First-principles data

Q: What does r2SCAN give for orthorhombic InSn2S3 (indium tin sulfide) (Immm, orthorhombic)?
A: The absorption cross section per particle volume (C_abs/V) for a small sphere immersed in water, 400 to 700 nm is 11 μm²/μm³ and the absorption cross section per particle volume (C_abs/V) for a small sphere immersed in water, 700 to 1350 nm is 5.2 μm²/μm³.

Q: What does r²SCAN+rVV10 give for hexagonal ScTe (scandium telluride) (P-6m2, hexagonal)?
A: The density of states at the Fermi level with spin-orbit coupling is 0.32 per eV per atom.

Task: estimate the r²SCAN+rVV10 result for 1T-TiS2 (P-3m1).
Answer: Ti 3d orbital occupancy per atom 2.6, S 3p orbital occupancy per atom 4.5 and centre of gravity of the occupied S 3p states with respect to the top of the valence band -3.02 eV

Q: What does r²SCAN+rVV10 give for C15H9F5N2O3 (P-1)?
A: The C 2p orbital occupancy per atom is 2.5, the centre of gravity of the occupied C 2p states with respect to the top of the valence band is -4.95 eV, the H 1s orbital occupancy per atom is 0.6, the centre of gravity of the occupied H 1s states with respect to the top of the valence band is -4.92 eV, the O 2p orbital occupancy per atom is 4.5 and the centre of gravity of the occupied O 2p states with respect to the top of the valence band is -3.15 eV.

Task: estimate the r2SCAN result for MnFe3As4 (Pm).
Answer: V/N 14.7 Å³/atom

Q: What does r2SCAN give for Ca2PdSi2 (C2/m)?
A: The λ_dip (reflectance) is 690 nm and the reflectivity at the bottom of the spectral dip is 39 %.

Task: estimate the r²SCAN+rVV10 result for orthorhombic SrLa3Se4 (strontium lanthanum selenide) (Cmmm, orthorhombic).
Answer: mean atoms-in-molecules (AIM) basin volume for Sr 18.8 Å3, mean atoms-in-molecules (AIM) basin volume for La 23.7 Å3 and mean atoms-in-molecules (AIM) basin volume for Se 34.5 Å3

Q: What does r2SCAN give for La3Rh3Zn (Cmcm)?
A: The La 5d PDOS at E_F (states/eV/La atom) is 0.75, the La 4f PDOS at E_F (states/eV/La atom) is 0.057, the Rh 4d PDOS at E_F (states/eV/Rh atom) is 0.34 and the Zn 3d PDOS at E_F (states/eV/Zn atom) is 0.013.